DFT results

Compound  Symmetry  Functional  Average volume per atom [Å³/atom]
rhombohedral MgCdGe2O4  No. 160  GGA-PBEsol  13.9